Calculated properties

- non-crystalline SiO2 with 4.1 surface OH groups per square nanometer, tetrakis(dimethylamido)hafnium adsorbed on a full inhibitor layer of bis(dimethylamino)dimethylsilane (bound by SiMe2(NMe2)2 + H* → SiC4H12N* + C2H7N; 2.1 per nm²), 10 Pa gas pressure, 1.45 nm² cell: transition-state theory on HSE06-D3(BJ)//r²SCAN+rVV10 (remark: not checked against measurements; one patch of a glass that a learned potential made; the slab has a lower form; with estimated vibrations) log10 of the equilibrium fractional coverage of the molecular (non-dissociated) precursor state at 250 °C, ignoring its reactions -8.8